formula	space group	system	method	remark	result
NbAs2 (niobium diarsenide)	I4/mmm, #139	-	DFT (PBE)	-	density of states within about 0.2 eV of the Fermi level 0.495 states/eV per atom; mean Fermi velocity 7.888 10⁵ m/s
Bi1 In1 Se3	-	atomically thin sheet	PBE+D3(BJ)	doubtful	ionization potential 5.72 eV
Ga2AlN3	I-4m2	-	SevenNet-l3i5 (machine-learned potential)	-	elastic constant C44 143.6 GPa; Poisson's ratio (Hill average) 0.270; Vickers hardness (empirical estimate) 14.60 GPa; longitudinal speed of sound in a polycrystal 7.769 km/s; transverse speed of sound in a polycrystal 4.364 km/s; elastic Debye temperature 643.1 K
Al1 Mg1	P2/m, #10	+1% uniaxial strain along [001]	DFT-LDA	doubtful	energy relative to the unstrained cell 0.210 meV/atom
AlSbO4 (aluminum antimonate)	P3_221, #154	-	PW91	-	calculated band gap 2.75 eV
A15 Ti3Sb	-	-0.8% uniaxial strain along [001]	SevenNet-0 (machine-learned potential)	-	energy relative to the unstrained cell 0.412 meV/atom; uniaxial stress, positive in tension -0.914 GPa
CoPt2Ni	Pmmm	-	AM05	-	net moment 0.78 μB per atom
B6 N5 Sb1	Cm, #8	-	DFT (PBE)	doubtful	density of states within about 0.4 eV of the Fermi level 0.142 states/eV per atom
CdBr2 (cadmium bromide)	-	atomically thin sheet, +1.5% biaxial strain in its plane	HSE06 hybrid DFT	-	electron affinity 3.98 eV
In (indium)	R-3m, #166	-	revPBE	doubtful	density of states within about 0.4 eV of the Fermi level 0.489 states/eV per atom
low-temperature 2H-barium manganite	-	+0.5% uniaxial strain along [0001]	DFT (PBEsol)	-	mean transverse strain -0.041 %
Cu2 Mn1 Pb1 S4	I-42m, #121	-	MACE-MPA-0 (machine-learned potential)	-	energy of formation -0.36 eV per atom